First-principles data

Bi5Se5S2 (C2/m) by DFT-r2SCAN => ⟨γ⟩_Wulff 0.22 J/m², area fraction of the dominant facet family in the Wulff shape 34 %, flatness of the equilibrium crystal shape 1.43, elongation ratio of the Wulff shape 1.02, sphericity of the Wulff shape 0.87, formation energy at a particle size of 5 nm -0.302 eV atom⁻¹
tetragonal ThGeTe (I4/mmm) by DFT-r2SCAN => ⟨γ⟩_Wulff 0.49 J/m², area fraction of the dominant facet family in the Wulff shape 62 %, flatness of the equilibrium crystal shape 3.194, elongation ratio of the Wulff shape 1, sphericity of the Wulff shape 0.73, formation energy at a particle size of 5 nm -0.997 eV atom⁻¹